{"formula": "clean β-Si3N4(0001) surface", "case": "Cl atom (in Cl2Si; bonded to Si, and to Si of the surface) of the adsorbed product of the step SiCl3* → SiCl2* + Cl* (earlier: Si2Cl6 dissociates at its bond to SiCl3; SiCl3 = trichlorosilyl), surface coverage 0.67 nm⁻²", "xc": "r2SCAN ΔSCF on r2SCAN+rVV10 geometries", "remark": "its lab check passed, but had no case like this; the surface is metastable, as it has a lower form; the product may have lower forms", "binding energy E_b of the chlorine 2p3/2 level with respect to the vacuum level of the surface without adsorbates (calibrated to one measured line) [eV]": 205.85}
{"formula": "Si(100)-(2×1), with one F on each dimer atom", "case": "Cl atom (bonded to Ta; Cl-Ta 2.23 Å) of intact adsorbed TaCl5, coverage 0.85 per nm²", "xc": "PBEsol ΔSCF on r2SCAN+rVV10 geometries", "remark": "its lab check passed, but had no case like this; less sure, as electrons probably drifted into a level that the hole pulls down", "binding energy E_b of the chlorine 2p3/2 level with respect to the vacuum level of the surface without adsorbates (calibrated to one measured line) [eV]": 205.63}